First-principles data

[rev-vdW-DF2] bare m-HfO2(001) surface, ordered monolayer of the thiol C12H23F3S (R-SH → RS* + H*, R = 12,12,12-trifluorododecyl, H* on a surface anion) (remark: this kind of calculation missed its lab check; at one density or more, includes a rearrangement of the surface): coverage Γ with the lowest energy per adsorbed molecule (2.53 or 3.79) = 2.53 molecules/nm²
[rev-vdW-DF2//r2SCAN+rVV10] amorphous TiO2 with 4.1 OH per nm², reaction [C4H9S]* + Ru(EtCp)2 → EtCp* + [C4H9S]Ru(EtCp) (Ru(EtCp)2 = bis(ethylcyclopentadienyl)ruthenium) at a full inhibitor layer of butanethiol (bound by BuSH + OH* → C4H9S* + H2O; 2.7 per nm²), less one molecule per cell,, 1.46 nm² cell (remark: not checked against measurements; a higher saddle may lie on the way; from a constrained structure, not a true saddle; one patch of a glass that a learned potential made; the constraint may raise the top; the products lie above the transition state): ETS relative to the separated reactants = 1.36 eV